Calculated properties

Q: What does PBEsol give for Ti diffusion in the Σ9 symmetric tilt grain boundary of fcc Al with (221) boundary plane and [1-10] tilt axis (remark: the same calculation in r2SCAN missed its lab check)?
A: The segregation energy from its most stable site in bulk Al (negative if bound) is 0.09 eV.